First-principles data

Q: What does ωB97M-V//ωB97X-D3(BJ) give for the gas-phase dissociative ionization e⁻ + GaH2(OtBu) → GaH(OtBu) + H⁺ + 2 e⁻ (remark: not checked against measurements)?
A: The thermochemical threshold E<sub>th</sub>(0 K) is 16.78 eV.

Q: What does PBE0-D3(BJ)//ωB97X-D3(BJ) give for the dissociative (e,2e) reaction of gas-phase SbO<sub>2</sub>(OH) leading to neutral SbO(OH) and the O⁺ ion (remark: not checked against measurements)?
A: The thermochemical threshold E<sub>th</sub>(0 K) is 15.95 eV.